* baddeleyite (zirconia), arsenic replacing zirconium (As_Zr), charge -2, spin 1/2, about C1 symmetry, nucleus: O with 3 Zr at 2.06 to 2.16 Å, 2.97 Å from the atom with the most spin: r²SCAN on HSE06 geometries (remark: this charge is never the stable one) quadrupole coupling eQVzz/h of ¹⁷O 0.76 MHz, net spin on the atom (in its Voronoi cell) 0.019 electrons
* monoclinic hafnium oxide, oxygen–oxygen defect pair (O_i–O_i), charge +1, spin 1/2, about C1 symmetry, nucleus: O with 1 O at 1.37 Å and 3 Hf at 2.21 to 2.82 Å, part of the defect and with the most spin: PBEsol on HSE06 geometries (remark: the sign means little, as η is near 1) quadrupole coupling eQVzz/h of ¹⁷O 12.2 MHz
* alpha-alumina in R-3c, carbon–oxygen defect pair (C_Al–O_i), charge +2, spin 1/2, about C1 symmetry, nucleus: O with 1 O at 1.40 Å and 1 C at 1.41 Å, part of the defect, 2.08 Å from the atom with the most spin: r²SCAN on HSE06 geometries (remark: the sign means little, as η is near 1) quadrupole coupling eQVzz/h of ¹⁷O 17.4 MHz
* alpha-quartz silica, boron–fluorine defect pair (B_Si–F_i), charge -1, spin 1/2, about C1 symmetry, nucleus: O with 2 Si at 1.66 to 1.84 Å, part of the defect and with the most spin: hybrid DFT (HSE06) (remark: the sign means little, as η is near 1) quadrupole coupling eQVzz/h of ¹⁷O -7.89 MHz, field-gradient asymmetry η 0.98
* IGZO (InGaZnO4) in P2/m, zinc vacancy (V_Zn), Ga and Zn ordered in rows, charge -1, spin 1/2, about Cs symmetry, nucleus: O with 1 Zn at 2.02 Å and 3 In at 2.15 to 2.19 Å, 2.71 Å from the atom with the most spin: r²SCAN on HSE06 geometries (remark: this charge is never the stable one; the sign means little, as η is near 1) quadrupole coupling eQVzz/h of ¹⁷O 0.88 MHz